First-principles data

At the LAK ΔSCF on r2SCAN geometries level, an added O atom (bonded to 4 Pt at 2.00 to 2.07 Å; 2.9 Å into the electrode from the electrode's outer plane) at interstitial O (2.9 Å into the electrode from the electrode's outer plane) in a stack of amorphous HfO2 between Pt(111) electrodes (remark: atoms' shifts narrowly missed their lab check; one small model of the interface; the stack has a lower, rebuilt form; includes a wider rearrangement of the stack; the shift's zero is unsure by a few tenths of an eV; includes this model's interface dipole) shows a core-level O 1s binding-energy shift (relative to the mean line 3 to 5.5 Å from the metal in the amorphous HfO2 without the defect) of 1.10 eV.

At the HISS level, Hf-site Sn complexed with O-site C (Sn<sub>Hf</sub>–C<sub>O</sub>) in monoclinic HfO<sub>2</sub> in No. 14 (3-coordinate O site, mean O–Hf bond length 2.08 Å, spin-only moments 1 μB (charge +1) and 2 μB (charge 0)) (remark: one charge is never the lowest (negative U); the spin is unsure; the host also self-traps holes; such values missed their lab check) shows a vertical emission energy if radiative (hole capture at charge 0) of 1.00 eV.

According to HSE06-D3(BJ)//r2SCAN+rVV10, the reaction O-H* + ZrI4 → O-ZrI3* + HI (first ligand exchange) on hydroxylated α-phase Al<sub>2</sub>O<sub>3</sub>(0001) at 15.3 bridging OH per nm² (simulation cell of area 1.37 nm²) has a theoretical gap of the thin slab with its surface states (before the step) of 5.65 eV, a highest occupied level of the slab (before the step, relative to vacuum) of -6.32 eV, a lowest unoccupied level of the slab (before the step, relative to vacuum) of -0.67 eV, a theoretical gap of the thin slab with its surface states (at the transition state) of 3.28 eV, a theoretical gap of the thin slab with its surface states (after the step, with any gaseous product gone) of 3.86 eV and a highest occupied level of the slab (after the step, with any gaseous product gone, relative to vacuum) of -7.02 eV.

At the LC-ωPBE-D3(BJ)/SMD//B3LYP-D4 level, the aqueous-phase Si-H oxidation of SiH<sub>3</sub>-H by H<sub>2</sub>O<sub>2</sub> with HCl (microsolvated by 3 additional waters, 1 M etchant with its components preassociated, oxidation in a single step) (remark: this method missed its lab check; the change with temperature is unreliable) shows a log10 of the Eyring rate per bond in s⁻¹ (80 °C, 1 mol/L of preassociated etchant) of -12.9.

At the DFT (r2SCAN) level, solute Ta atoms in OsAl in No. 221 (chemical-potential range limited by precipitation of the pure elements or by vacancies forming spontaneously, without other compounds as competing phases) (remark: this method missed its lab check; this route is in doubt) shows an equilibrium activation energy of diffusion by Os vacancies, from its most stable site (Os-rich) of 6.05 eV and an equilibrium activation energy of diffusion by Os vacancies, from its most stable site (Al-rich) of 3.40 eV.

According to HISS, Ti-site Ru (Ru<sub>Ti</sub>) in rutile (TiO<sub>2</sub>) (μ<sub>tot</sub>(q = 0) = 2 μB, μ<sub>tot</sub>(q = -1) = 1 μB) (remark: depends on the cell's size; the host also self-traps holes; such values missed their lab check) has an emission width at 0 K (hole capture at charge -1) of 0.58 eV.

According to r2SCAN+rVV10, the band of the skeletal bend at CH bonded to two C and N (mixed with the rock of CH3 bonded to C; the 2nd highest in wavenumber of 3 such; one mode per cell) at the reacting site after the step SiH3(NiPr2) → SiH3* + NiPr2* on bare Ru(0001) (1.0 nm² cell) (remark: such values missed their lab check in r2SCAN+rVV10; the product may have lower forms) has a harmonic wavenumber of 364 cm-1 and a harmonic wavenumber with D in place of H of 308 cm-1.

According to DFT (r2SCAN), a C vacancy defect complexed with Si-site Mg (v<sub>C</sub>–Mg<sub>Si</sub>) in 4H-SiC (4H polytype, charge -2, Cs symmetry, local vibrational mode: the 3rd highest of 3, mostly of atoms other than the defect's Mg, in a phonon gap) (remark: its lab check passed, but had no case like this) has a harmonic wavenumber of 675 cm-1, a harmonic wavenumber (²⁶Mg in place of ²⁴Mg at the defect's Mg) of 674 cm-1 and a harmonic wavenumber (¹³C in place of ¹²C at a C 2.16 Å from the defect's Mg) of 664 cm-1.

At the DFT (r2SCAN) level, a H interstitial complexed with La-site Si (H<sub>i</sub>–Si<sub>La</sub>) in A-type La<sub>2</sub>O<sub>3</sub> (charge state -2) (remark: such values missed their lab check) shows an initial-state O 1s binding-energy shift from the perfect crystal (one atom 3.5 Å from the defect's centre) of -0.50 eV, an initial-state O 1s binding-energy shift from the perfect crystal (one atom 3.7 Å from the defect's centre) of -0.48 eV, an initial-state O 1s binding-energy shift from the perfect crystal (one atom 3.8 Å from the defect's centre) of -0.11 eV, an initial-state O 1s binding-energy shift from the perfect crystal (one atom 4.1 Å from the defect's centre) of -0.13 eV, an initial-state O 1s binding-energy shift from the perfect crystal (one atom 4.3 Å from the defect's centre) of -0.52 eV and an initial-state O 1s binding-energy shift from the perfect crystal (one atom 4.9 Å from the defect's centre) of -0.13 eV.

According to DFT (r2SCAN), polar orthorhombic (Pca21) HfO2 with La on 12.5% of the cation sites and compensating vacancies on 3.12% of the O sites, with the dopants clustered on neighbouring sites (stress-free, Hf28La4O62 cell, uniform polarization reversal with oxygen crossing the cation planes, through Pbcm) (remark: not checked against measurements; the polar phase is strongly distorted) has a switching barrier of 238.1 meV per formula unit, an energy of the reversed state relative to the start, with the dopants left in place of 0.1 meV per formula unit and a spontaneous polarization (half the charge switched along c) of 81.0 μC/cm².

According to harmonic transition-state theory on RPBE//rev-vdW-DF2, the reaction TiCpCl3* → TiCl3* + (Cp)* on Si-terminated C54-TiSi2(111) precovered with 13.9 H per nm² (A = 1.36 nm²) (remark: the surface itself rearranges; may include a further rebuilding of the surface; the path may rise further; a lower path may have been missed; only an estimate, as no saddle converged; may be too fast, as any rise to the separated fragments isn't counted) has a log10 of the reaction probability per collision from the gas (300 °C, if the layer doesn't block it) of -28.3.

At the DD-r2SCAN level, O-site F complexed with O-site C (F<sub>O</sub>–C<sub>O</sub>) in α-quartz SiO<sub>2</sub> in No. 154 (μ<sub>tot</sub>(q = +1) = 0 μB, μ<sub>tot</sub>(q = 0) = 1 μB) (remark: such barriers missed their lab check, and real ones can be far lower) shows a classical capture barrier from the configuration-coordinate curves (hole capture at charge 0) of 0.73 eV and a Marcus capture barrier (hole capture at charge 0) of 0.51 eV.

At the HISS level, the N self-interstitial complexed with Ga-site Sc (N<sub>i</sub>–Sc<sub>Ga</sub>) in GaN (μ<sub>tot</sub>(q = +1) = 2 μB, μ<sub>tot</sub>(q = 0) = 1 μB) (remark: from an extrapolated curve; such barriers missed their lab check, and real ones can be far lower) shows a classical capture barrier from the configuration-coordinate curves (electron capture at charge +1) of 0.13 eV.

At the HSE06 on r2SCAN+rVV10 geometries level, Si-for-Hf substitution at the (010)-plane 180° ferroelectric domain wall in o-phase (Pca2_1) HfO<sub>2</sub> (polar layers in register with the tetragonal pattern kept, -2% biaxial strain normal to the polar axis, 0 charge state, defect at non-polar parent-cell coordinates (0, 0, 0), one defect per 52 Å² wall area, wall motion without O leaving its cation tetrahedron) (remark: not checked against measurements) shows a barrier for the same area of wall without the defect of 0.136 eV.

At the HSE06 on r2SCAN geometries level, an O atom (bonded to 3 In; 3.47 Å from the defect) at interstitial H (charge -1; as a hydroxyl; nearest metals In at 2.6 Å, In at 2.7 Å, In at 2.9 Å, In at 3.2 Å and In at 3.2 Å) in amorphous In<sub>2</sub>O<sub>3</sub> (a-In<sub>2</sub>O<sub>3</sub>) (remark: such values missed their lab check; a learned potential made the glass; metals trap two of the electrons, and in HSE06 such forms are almost never as stable as charge +1; includes a lasting rearrangement of the glass) shows a quadrupole coupling C_Q of ¹⁷O of 4.27 MHz.

At the one-shot HSE06 on r2SCAN+rVV10 orbitals and geometries level, a vacuum-separated Hf<sub>0.5</sub>Zr<sub>0.5</sub>O<sub>2</sub> (101) slab containing 8 cation planes and constructed from the nonpolar orthorhombic structure (space group Pbcn) (indexing cell: 4.9 × 5.7 × 5.2 Å, cation order: alternating Hf/Zr planes, H<sub>2</sub>O coverage: 3 per 41 Å² cell on each face) (remark: not checked against measurements) shows an energy relative to the bulk monoclinic (P21/c) phase and free H2O at 0 K of 70.8 meV per cation and an energy of the crystal that it was cut from relative to the bulk monoclinic (P21/c) phase of 82.2 meV per cation.

According to LAK on r2SCAN geometries, an H atom (neighbours In at 1.85 Å (which has 5 O), In at 1.97 Å (6 O); nearest O at 2.45 and 2.48 Å) at interstitial H (charge -1; as H on metal; nearest metals In at 1.8 Å, In at 2.0 Å, Ga at 2.7 Å, Ga at 2.9 Å and Ga at 3.0 Å) in amorphous In-Ga-O with In:Ga = 1:2 (remark: such values missed their lab check, which had only other elements; a learned potential made the glass; usually not the lowest form at this charge) has a quadrupole coupling C_Q of ²H of 0.045 MHz and a field-gradient asymmetry η of 0.56.

At the harmonic transition-state theory on optB88-vdW//rev-vdW-DF2 level, CH2C(O)CCHCHC* + O* → CHC(O)CCHCHC* + OH* on Pt(111) (remark: the same calculation in rev-vdW-DF2 missed its lab check on barriers) shows a log10 of the forward rate constant in s⁻¹ (200 °C, per site at unit coverages) of 1.6, a log10 of the forward rate constant in s⁻¹ (300 °C, per site at unit coverages) of 3.6, a log10 of the forward rate constant in s⁻¹ (400 °C, per site at unit coverages) of 5.0 and a log10 of the backward rate constant in s⁻¹ (300 °C, per site at unit coverages) of 2.6.

At the RPBE ΔSCF on r2SCAN+rVV10 geometries level, a C atom (bonded to O and 2 C, and to Co of the surface) of intact adsorbed acetone on pristine cobalt (0001) substrate (areal coverage of 1.19 per square nanometer) (remark: not checked against measurements) shows a core-level C 1s binding-energy shift (relative to C bonded to O and 2 C in gaseous acetone, after adding the adsorbate-free surface's work function) of -3.67 eV.

According to harmonic transition-state theory on RPBE//rev-vdW-DF2, the reaction MoOCl<sub>3</sub>* + Zn* → MoOCl<sub>2</sub>* + ZnCl* on Mo(110) precovered with 14.3 Zn per nm² (A = 1.12 nm²) (remark: a lower minimum lies just before the saddle; may be too fast, as any rise to the separated fragments isn't counted) has a log10 of the forward rate constant in s⁻¹ (200 °C, per site at unit coverages) of 11.5, a log10 of the forward rate constant in s⁻¹ (300 °C, per site at unit coverages) of 11.7 and a log10 of the forward rate constant in s⁻¹ (400 °C, per site at unit coverages) of 11.8.

According to RPBE on r2SCAN+rVV10 geometries, one Ca atom on free-standing monolayer 1T-HfSe2 with one Se vacancy in the upper face (remark: the same calculation in r2SCAN+rVV10 missed its lab check; a site away from the opening is lower) has a binding energy (at its deepest site, against the free atom, positive if bound) of 2.48 eV and an energy relative to an adatom on the pristine sheet (at its deepest site) of 0.28 eV.

At the DD-PBE0 on HSE06 geometries level, a Cr interstitial complexed with Ga at a substitutional site (Cr<sub>i</sub>–Ga<sub>Si</sub>) in Si (charge +1, spin 2, about Cs symmetry, nucleus: Si with 4 Si at 2.33 to 2.36 Å, 4.85 Å from the atom with the most spin, mean of 2 alike) (remark: the isotropic part lacks core polarization) shows an isotropic ²⁹Si hyperfine coupling a of -5.90 MHz and an axial ²⁹Si hyperfine coupling b (A∥ = a + 2b) of -0.50 MHz.

At the ωB97M-V/C-PCM//B3LYP-D4 level, the aqueous InCl<sub>2</sub>(H<sub>2</sub>O)-NHIn(OH)<sub>2</sub>(H<sub>2</sub>O) + HF reaction (In–N cleavage, InN cluster model) (1 M etchant, 3 more waters treated explicitly, bond from the metal to the incoming group forms first) (remark: this method missed its lab check; includes the metal's uptake of water; the metal may hold too few waters; forms with a further bridge, which can be much lower, were left out) shows a Gibbs energy of the reactant complex relative to the separated reactants (25 °C) of -66.1 kJ/mol, a Gibbs energy of the first transition state relative to the separated reactants (In-F forms, 25 °C) of -49.9 kJ/mol, a Gibbs energy of the intermediate relative to the separated reactants (with the bond whole and a new group other than water on the metal, 25 °C) of -78.3 kJ/mol, a Gibbs energy of the second transition state relative to the separated reactants (In-N breaks and H transfer, 25 °C) of -25.5 kJ/mol and a Gibbs energy of the product complex relative to the separated reactants (25 °C) of -98.3 kJ/mol.

According to r2SCAN+rVV10, an N atom (in C4H12NSi; bonded to H, C and Si, and to Ti of the surface) of the adsorbed product of the step SiH2(NHtBu)2 → SiH2(NHtBu)* + NHtBu* on bare TiN(100) (coverage 0.86 per nm²) (remark: the program warned about the relaxation's electronic state; the product may have lower forms) has a bond length N-H of 1.02 Å, a bond length N-C of 1.49 Å, a bond length N-Si of 1.76 Å, a bond length N-Ti (to the surface) of 2.39 Å and a height above the adsorbate-free surface's top heavy atom of 2.2 Å.

According to r2SCAN on HSE06 geometries, O-site N complexed with O-site N (N<sub>O</sub>–N<sub>O</sub>) in cubic Y<sub>2</sub>O<sub>3</sub> (charge +3, spin 1/2, about C1 symmetry, nucleus: O with 4 Y at 2.15 to 2.39 Å, 4.01 Å from the atom with the most spin) (remark: in a test radical the isotropic part was over 25% off the all-electron value) has an isotropic ¹⁷O hyperfine coupling a of -1.61 MHz and an axial ¹⁷O hyperfine coupling b (A∥ = a + 2b) of -1.66 MHz.

At the rev-vdW-DF2 level, the reaction AlH(CH<sub>3</sub>)<sub>2</sub>* → AlH(CH<sub>3</sub>)* + CH<sub>3</sub>* on Al/Sc-terminated Al<sub>3</sub>Sc(111) precovered with 8.6 Cl per nm² (A = 1.16 nm²) (remark: this method missed its lab check on clean surfaces' barriers; it binds differently on the clean surface) shows an energy of the transition state less that on the clean surface, both relative to the gas of 1.04 eV.

According to rev-vdW-DF2, CHCHCCHCHCO(ads) → CHCHCCHCH(ads) + CO(ads) on Rh(100) (remark: this method missed its lab check) has an activation barrier from the adsorbed reactant of 0.55 eV.

At the r2SCAN-D4//rev-vdW-DF2 level, solid VF5 (chain structure, space group Pnma, 8 formula units per primitive cell) (remark: the same calculation in rev-vdW-DF2 missed its lab check on differences between like compounds; melting and decomposition are ignored) shows a log10 of the vapor pressure in Pa (-175 °C) of -12.9, a log10 of the vapor pressure in Pa (-125 °C) of -3.6, a log10 of the vapor pressure in Pa (-75 °C) of 1.0, a log10 of the vapor pressure in Pa (25 °C) of 5.5 and a sublimation temperature at a vapor pressure of 1 Torr of 216 K.

At the r2SCAN+rVV10 level, a ferroelectric o-phase (Pca21) Hf<sub>0.5</sub>Zr<sub>0.5</sub>O<sub>2</sub> (001) layer between two grounded Mo (110) contacts (8 cation planes thick, ordered alloy, bcc Mo strained to fit the film, abrupt single-domain model, polarization counted from cubic fluorite, with Sr in place of all the outermost cations and 1 O removed for each outermost cation at its top interface, polarized toward the top interface, at the interface that the polarization points away from) (remark: not checked against measurements; the film became distorted at an interface) shows a distance from the film's outermost cations to the electrode's first plane of 2.82 Å, a buckling of the electrode's first plane of 0.26 Å, a Bader charge of the nearer half of the electrode of 3.34 e/nm², a mean Bader charge of the film's outermost O of -1.24 e and a greatest height of the film's O beyond its outermost cations of 1.51 Å.

According to DFT (r2SCAN), a free-standing 1.88 nm thick (101) film of Al3Hf in I4/mmm (D022 structure, 21 atomic layers, both faces Al-terminated and cut 0.90 Å above the next Al layer) (remark: partly reconstructed from the ideal cut) has a density of states at the Fermi level of 0.263 states/(eV atom).

At the hybrid DFT (HSE06) level, B on Al's site next to Si on Al's site in wurtzite AlN in P63mc (charge 0, spin 1/2, about C1 symmetry, nucleus: Al with 4 N at 1.88 to 1.93 Å, 2.48 Å from the atom with the most spin) (remark: the isotropic part lacks core polarization) shows a principal ²⁷Al hyperfine value (smallest in size) of 0.32 MHz, a principal ²⁷Al hyperfine value (middle in size) of -16.6 MHz and a principal ²⁷Al hyperfine value (largest in size) of -16.9 MHz.

According to hybrid DFT (HSE06), nitrogen vacancy (V_N) in the vicinity of the Si<sub>3</sub>N<sub>4</sub>/GaN(1-100) interface (3-coordinated site (all Si) in amorphous Si<sub>3</sub>N<sub>4</sub>, 5.2 Å away from interface 2) (remark: one site in one model; this method missed its lab check) has an effective correlation energy U (charge 0) of -0.08 eV.